{"formula": "Pca2₁ Hf0.5Zr0.5O2 with 12.5% La on cation sites, compensated by vacancies on 3.12% of O sites", "case": "epitaxially strained to the (111) plane of the polar phase at 0% biaxial strain, in its own lowest-energy orientation, single Hf14Zr14La4O62 SQS", "xc": "r2SCAN+rVV10", "remark": "not checked against measurements", "shortest edge of the pseudocubic cell [Å]": 5.125, "middle edge of the pseudocubic cell [Å]": 5.171, "longest edge of the pseudocubic cell [Å]": 5.274}
{"formula": "La,Mo co-doped antipolar orthorhombic Pbca Hf0.5Zr0.5O2 with 12.5% La and 6.25% Mo on the cation sites", "case": "zero external stress, random alloy modelled by one Hf13Zr13La4Mo2O64 SQS", "xc": "DFT-PBEsol", "remark": "not checked against measurements", "shortest edge of the pseudocubic cell [Å]": 5.094, "middle edge of the pseudocubic cell [Å]": 5.132, "longest edge of the pseudocubic cell [Å]": 5.290}
{"formula": "La,Ta co-doped antipolar orthorhombic Pbca HfO2 with 6.25% La and 6.25% Ta on the cation sites", "case": "epitaxially strained to the (001) plane of the polar phase at +2% biaxial strain, in its own lowest-energy orientation, single Hf28La2Ta2O64 SQS", "xc": "DFT (LDA)", "remark": "not checked against measurements", "shortest edge of the pseudocubic cell [Å]": 4.905, "middle edge of the pseudocubic cell [Å]": 5.117, "longest edge of the pseudocubic cell [Å]": 5.307}
{"formula": "antipolar orthorhombic (Pbca) ZrO2 with La on 6.25% of the cation sites and compensating vacancies on 1.56% of the O sites", "case": "clamped to the polar phase's (111) plane at -3% biaxial strain, in its own lowest orientation, one quasi-random Zr30La2O63 cell", "xc": "DFT-r2SCAN", "remark": "not checked against measurements", "shortest edge of the pseudocubic cell [Å]": 5.022, "middle edge of the pseudocubic cell [Å]": 5.085, "longest edge of the pseudocubic cell [Å]": 5.246}
{"formula": "Y,W co-doped antipolar orthorhombic Pbca ZrO2 with 6.25% Y and 3.12% W on the cation sites", "case": "zero external stress, random alloy modelled by one Zr29Y2WO64 SQS", "xc": "DFT-PBEsol", "remark": "not checked against measurements", "shortest edge of the pseudocubic cell [Å]": 5.034, "middle edge of the pseudocubic cell [Å]": 5.083, "longest edge of the pseudocubic cell [Å]": 5.254}
{"formula": "magnesium- and tungsten-codoped Hf0.5Zr0.5O2, space group Pbcn (No. 60), cation-site fractions 6.25% Mg and 6.25% W", "case": "zero external stress, random alloy modelled by one Hf14Zr14Mg2W2O64 SQS", "xc": "r2SCAN+rVV10", "remark": "not checked against measurements", "shortest edge of the pseudocubic cell [Å]": 4.922, "middle edge of the pseudocubic cell [Å]": 5.187, "longest edge of the pseudocubic cell [Å]": 5.677}
{"formula": "tetragonal (P42/nmc) HfO2 with Ag on 6.25% of the cation sites and compensating vacancies on 4.69% of the O sites", "case": "stress-free, one quasi-random Hf30Ag2O61 cell", "xc": "DFT-r2SCAN", "remark": "not checked against measurements; the tetragonal cell is distorted, and is tetragonal only on average", "shortest edge of the pseudocubic cell [Å]": 5.098, "middle edge of the pseudocubic cell [Å]": 5.100, "longest edge of the pseudocubic cell [Å]": 5.143}
{"formula": "monoclinic (P21/c) Hf0.5Zr0.5O2 with Ca on 3.12% of the cation sites and W on 3.12% of the cation sites", "case": "stress-free, one quasi-random Hf15Zr15CaWO64 cell", "xc": "r2SCAN+rVV10", "remark": "not checked against measurements", "shortest edge of the pseudocubic cell [Å]": 5.112, "middle edge of the pseudocubic cell [Å]": 5.211, "longest edge of the pseudocubic cell [Å]": 5.266}
{"formula": "monoclinic HfO2, space group P21/c, doped with lutetium (6.25% of cation sites) and containing 1.56% compensating oxygen vacancies", "case": "epitaxially strained to the (001) plane of the polar phase at +2% biaxial strain, in its own lowest-energy orientation, single Hf30Lu2O63 SQS", "xc": "DFT (LDA)", "remark": "not checked against measurements", "shortest edge of the pseudocubic cell [Å]": 5.087, "middle edge of the pseudocubic cell [Å]": 5.087, "longest edge of the pseudocubic cell [Å]": 5.292}
{"formula": "(Y, Mo)-codoped t-HfO2 (P42/nmc) with dopants on 6.25% and 3.12% of cation sites, respectively", "case": "zero external stress, random alloy modelled by one Hf29Y2MoO64 SQS", "xc": "DFT (LDA)", "remark": "not checked against measurements; the tetragonal cell has distorted in this method", "shortest edge of the pseudocubic cell [Å]": 5.037, "middle edge of the pseudocubic cell [Å]": 5.059, "longest edge of the pseudocubic cell [Å]": 5.079}
{"formula": "Si/Ce co-substituted Hf0.5Zr0.5O2 (monoclinic, P21/c) with cation fractions of 3.12% and 3.12%, respectively", "case": "zero external stress, random alloy modelled by one Hf15Zr15SiCeO64 SQS", "xc": "r2SCAN+rVV10", "remark": "not checked against measurements", "shortest edge of the pseudocubic cell [Å]": 5.147, "middle edge of the pseudocubic cell [Å]": 5.168, "longest edge of the pseudocubic cell [Å]": 5.341}
{"formula": "non-polar orthorhombic (Pbcn) Hf0.75Zr0.25O2 with La on 6.25% of the cation sites and compensating vacancies on 1.56% of the O sites", "case": "stress-free, one quasi-random Hf23Zr7La2O63 cell", "xc": "r2SCAN+rVV10", "remark": "not checked against measurements", "shortest edge of the pseudocubic cell [Å]": 4.999, "middle edge of the pseudocubic cell [Å]": 5.210, "longest edge of the pseudocubic cell [Å]": 5.627}